Compound, Functional, Remark, Shortest iridium-iridium bond from adsorbate to surface [Å], Smallest bond length between C of the adsorbate and Ir of the surface [Å], Longest C-C bond length in the adsorbate [Å], Longest intra-adsorbate Ir-C bond length [Å]
Ir(cyclo[CH2CHCHCHCHCH])(EtCp) adsorbed on Ir(100), rev-vdW-DF2, "an adsorbate's ring lies on the surface, and has nearly left its metal", 2.46, 2.13, 1.54, 2.24